At the PBEsol level, Zr3In2Zn in P4/mmm, #123 shows a resistivity at 300 K of 26.8 μΩ cm.
According to MACE-MPA-0 (machine-learned potential), Mg2PbSnS4 in Pmm2, #25 has a volume of 22.2 Å³ per atom.
According to PBEsol, Mg2Cd4Se5Te in P3m1, #156 (remark: without LO-TO splitting) has a highest zone-center phonon frequency of 291 cm⁻¹.
At the LDA level, ZrAgZn2 in Fm-3m, #225 shows a volume of 15.7 Å³ per atom.
At the HSE06 level, Rb2NaP in P63/mmc (+0.75% biaxial strain in the (0001) plane) (remark: without LO-TO splitting) shows a highest zone-center phonon frequency of 175 cm⁻¹.
At the r2SCAN level, HgGaAsTe in Cm, #8 shows a density of 6.882 g/cm³, a mean distance to the nearest neighbour of 2.576 Å and a mean distance from As to its 4 nearest neighbours of 2.551 Å.
At the r2SCAN level, Si2C3 in I-4m2, #119 shows a lowest optical phonon at the zone centre (negative if imaginary) of 227.5 cm⁻¹, a mean lattice thermal conductivity at 300 K of 69.73 W/(m K), a lattice thermal conductivity across the c axis at 300 K of 75.86 W/(m K) and a mean lattice thermal conductivity at 300 K with a single isotope of each element of 74.32 W/(m K).
According to PBEsol, MgGa2O3Se in P1 (remark: doubtful) has a hole mass (harmonic mean over directions) of 1.874 m_e.
At the r2SCAN level, CuAlSnSe4 in I-4, #82 shows a lowest optical phonon at the zone centre (negative if imaginary) of 67.02 cm⁻¹.
According to HSE06@PBE, NaCl-type strontium monoxide has a calculated smallest direct gap of 5.092 eV. Experiment gives it a smallest direct gap of 5.79 eV (NaCl type, single crystal, 2 K, direct gap at X point).
According to LDA, PtAu4 in I4/m, #87 (biaxial ε∥ = +1.5%, (100) plane) has a density of states within about 0.2 eV of the Fermi level of 0.323 states/eV per atom, an energy relative to the unstrained cell of 2.519 meV/atom and a mean in-plane stress, positive in tension of 1.577 GPa.
According to PBEsol, RbMgH3 in R-3m has a static dielectric constant of 8.3.
At the GW (G₀W₀@PBE) level, MgZrIrGa in F-43m, #216 shows a calculated smallest direct gap of 1.386 eV.
At the HSE06 level, In2ZrF6 in C2/m, #12 (+2% uniaxial deformation along [100]) shows a calculated band gap of 3.51 eV.
At the PET-MAD-S 1.6 (machine-learned potential) level, CdZn3Hg2S5Se in Cm, #8 shows a shear modulus (Hill average) of 20.33 GPa, a Young's modulus (Hill average) of 55.04 GPa, a Poisson's ratio (Hill average) of 0.354, a longitudinal speed of sound in a polycrystal of 3.967 km/s, a transverse speed of sound in a polycrystal of 1.887 km/s and an elastic Debye temperature of 222.2 K.
According to HSE06, CaAl2Ge2O8 in P-3 (on the lattice of SrAl2Ge2O8) has a calculated smallest direct gap of 5.553 eV.